Computed values

- ordered PtGe0.5Si0.5 (P21/m): DFT-r2SCAN calculated band gap 0.00 eV